non-crystalline Ga-Zn oxide of metal composition Ga:Zn = 1:5, Zn atom (bonded to 4 O; 3.53 Å from the defect) at an O vacancy (charge 0; the missing O was bonded to 2 Ga and 1 Zn; nearest metals Ga at 1.6 Å, Ga at 1.8 Å, Zn at 2.5 Å, Zn at 3.0 Å and Zn at 3.4 Å) by r²SCAN (remark: such values missed their lab check; a learned potential made the glass) → quadrupole coupling C_Q of ⁶⁷Zn -11.8 MHz, field-gradient asymmetry η 0.54